{"compound": "amorphous GeSe", "system": "reaction Ge-Ge + H2 → Ge-H + H-Ge of one molecule with one Ge-Ge bond, at one 2.55 Å bond picked as typical, with the attacked Ge bonded to 2 Se and 2 Ge, and the leaving Ge to 3 Se and 1 Ge at angles of 105°, 115° and 132° to the bond, at the transition state", "method": "r2SCAN+rVV10", "remark": "a learned potential made the glass; other bonds change too; a higher saddle may lie on the way", "net atomic charge on the attacked Ge (Bader) [e]": 0.73, "leaving Ge Bader charge [e]": 0.82, "Bader charge of the molecule's attacking hydrogen [e]": -0.15, "transferred-H Bader charge [e]": -0.02}